Crystal, Space group, Theory, Computed smallest direct gap [eV]
ZnCdMgS3, R3m, HISS, 3.362